Compound, Space group, Case, Theory, Remark, Result
Sn6Fe4Y, -, "(001) slab, approximately 9 Å thick, indexed in the ordered unit cell, with Pb on the outermost Sn sites", DFT (PBEsol), -, calculated electronic band gap 0.0 eV
IrAgGe2, Pmn21, "(100) surface, 3.7 Å film", optB88-vdW, -, electron work function 5.0 eV
AlRh5 (110) surface, "P4/mmm, no. 123", 7.7 Å thick, r²SCAN+SOC, doubtful: it includes the strain energy of another functional's geometry, surface formation energy 2.4 J/m²
Pb6S5Te (110) surface, "P2/m, no. 10", 11.0 Å thick, DFT (PBEsol), -, valence band maximum below the vacuum level 4.9 eV
KNa3OBr2, Immm, -, rSCAN, doubtful: it includes the strain energy of another functional's geometry, ΔHf -1.6 eV per atom
Ru8Mn4Sb3As, "Pm-3m, no. 221", -, DFT (PBEsol), -, ΔHf -0.1 eV per atom
La6GeAs3S2, P-1, -, DFT-LDA, -, electronic density of states near the Fermi level (within about 0.4 eV) 0.281 states/eV per atom
Cu2Au3 (001) surface, "Immm, no. 71", 15.0 Å thick, HSE06 hybrid DFT, -, electron work function 4.9 eV
AlInMg6, "P4/mmm, no. 123", "silver on the magnesium site (next to 2 Al, 2 In and 8 Mg), dopant: Ag, 16.7%", r2SCAN meta-GGA, -, unit-cell parameter a 4.329 angstrom; lattice parameter c 8.703 angstrom; mean distance between the dopant and its 12 nearest neighbours 3.033 angstrom; change in cell volume per atom -5.125 %
Al6Au5Ag3, "Amm2, no. 38", -, EAM (force field), -, "frequency of the highest optical mode at Γ in the computed cell 235.4 cm^-1; energy of mixing ΔE_mix (reference states: Au4Al3 and Ag4Al3, both in space group I4/mmm) 0.170 meV atom⁻¹"
InRu3Nb2 (110) surface, "P4/mmm, no. 123", 4.5 Å thick, HSE06 hybrid DFT, -, calculated electronic band gap 0.0 eV
V2Ir3Al, P4/mmm, "(110) surface, 7.9 Å film", rMS-RPBEl, -, calculated electronic band gap 0.0 eV
Bi4Hf5 (001) surface, "I4/m, no. 87", 5.7 Å thick, r2SCAN meta-GGA, -, electronic density of states near the Fermi level (within about 0.2 eV) 0.796 states/eV per atom
Ga2InAs3, "C222_1, no. 20", "magnesium on the indium site, 1 of 4 replaced", r2SCAN meta-GGA, -, unit-cell parameter a 5.810 angstrom; lattice constant b 17.40 angstrom; lattice parameter c 5.787 angstrom; mean distance between the dopant and its 4 nearest neighbours 2.570 angstrom; change in cell volume per atom -0.635 %
AgPdV2S4, "P-3m1, no. 164", "neutral palladium-on-sulfur antisite (next to 1 Ag and 3 V), 32 atoms per supercell", r2SCAN meta-GGA, -, average outward relaxation of the first-neighbor shell around the defect 0.148 angstrom; maximum atomic displacement in the host lattice 0.154 angstrom
Ga3Pd2Y2, "C2/m, no. 12", -, MS-B86bl, -, electronic density of states near the Fermi level (within about 0.4 eV) 0.564 states/eV per atom
Pt3FeV2 (010) surface, "Cmmm, no. 65", 22.6 Å thick, r²SCAN+rVV10, not the ground state; doubtful, electronic density of states near the Fermi level (within about 0.2 eV) 0.790 states/eV per atom; spin polarisation in the vicinity of the Fermi level 13.45 %; largest atomic spin magnetic moment 3.159 Bohr magnetons
AlGaP2, "R-3m, no. 166", -, DFT-LDA, doubtful: it includes the strain energy of another functional's geometry, ΔHf -0.3 eV per atom
GaZn2Nb, "P4/mmm, no. 123", -, LDA (VWN), -, electronic density of states near the Fermi level (within about 0.4 eV) 0.236 states/eV per atom
InNaK2Sb2, "Cmce, no. 64", "neutral missing indium atom, 24 atoms per supercell", r2SCAN meta-GGA, -, net spin magnetisation per cell 3 Bohr magnetons; largest atomic spin magnetic moment 0.340 Bohr magnetons
B2 CoAl, Pm-3m, "Cu substituting for Co, 1 in 16", DFT (PBEsol), -, electronic density of states near the Fermi level (within about 0.4 eV) 0.515 states/eV per atom
LiH2N, -, "neutral missing hydrogen atom in a sheet, 48 atoms per supercell", HSE06 hybrid DFT, -, valence band maximum below the vacuum level 5.2 eV
ZnNiCaSr, "R3m, no. 160", "neutral calcium-on-zinc antisite, relative to the pure elements, supercell of 28 atoms", vdW-DF2, doubtful: it includes the strain energy of another functional's geometry, formation energy E_f 1.7 eV
VMoTaO6, P-421m, "(100) surface, 7.1 Å film", HSE06 hybrid DFT, "doubtful: differences from other cells or methods may come from unequal k-meshes, smearings or other settings", largest atomic spin magnetic moment 1.428 Bohr magnetons
TaTi2O6, P-31m, "(11-20) surface, 5.0 Å film", PBEsol+SOC, -, largest atomic spin magnetic moment 0.410 Bohr magnetons; maximum absolute m_orb over all atomic sites 0.010 Bohr magnetons
Sr2PdAuIn4, Amm2, "Pt substituting for Pd, 1 in 4", HSE06 hybrid DFT, -, substitutional energy -0.2 eV
Ag6Pt5, -, "(100) slab, ~9 Å slab cut parallel to the {211} planes of the cubic parent structure", DFT (PBEsol), -, electron work function 5.4 eV
Cu2SrBaO8, "P1, no. 1", -, EV93, -, harmonic mean of the directional hole effective masses 3.089 m_e
Pb3SnFe2, "Fmm2, no. 42", -, DFT (PBEsol), doubtful, "energy of mixing ΔE_mix (reference states: FeSn2 and FePb2, both in space group I4/mcm) 24.13 meV atom⁻¹"
V2Se3, Cm, -, MACE-MPA-0 (machine-learned potential), -, ΔHf -0.6 eV per atom
Al3GaPAs3, "P3m1, no. 156", "neutral missing aluminum atom (next to 4 As), 32 atoms per supercell", DFT-LDA, -, net spin magnetisation per cell 1.085 Bohr magnetons; largest atomic spin magnetic moment 0.403 Bohr magnetons
Ga7P4As3, "Cm, no. 8", "mercury on the gallium site (site 7 of 7), 1 of 14 replaced", optB86b-vdW, -, calculated largest energy gap near the Fermi level 0.751 eV; calculated HOMO-LUMO gap 0.000 eV